DFT results

Cu₃Zr₃O [No. 227] | r2SCAN | surface energy of the lowest termination of the easiest face 1.60 J/m² | work function of the lowest termination of the easiest face 4.00 eV
Al₃Mn₄Ti₂ [No. 139], (001) slab | RPBE (remark: on (001), next to Al and Mn) | energy of H2's fragments side by side in RPBE -0.11 eV
copper barium tin sulfide [No. 152] | r²SCAN+rVV10 | formation energy -0.98 eV per atom
AlB2-type ytterbium diboride | r2SCAN (remark: the magnetic order is undecided) | net magnetic moment 0.00 μB per atom
BaAu2SiSe4 [I222] | HSE06 | net magnetic moment 0.00 μB per atom
PZT 75/25 [No. 6] | DD-r²SCANH with spin-orbit coupling | calculated band gap 4.17 eV
InRh₂Si [No. 123] | r²SCAN+rVV10 | volume 14.5 Å³ per atom
GeSiO₄ [No. 152], Ga-for-Si substitution | r²SCAN, against HSE06's band edges | defect's acceptor level, above the valence-band top 2.40 eV | defect's deepest level, from the nearer band edge 2.40 eV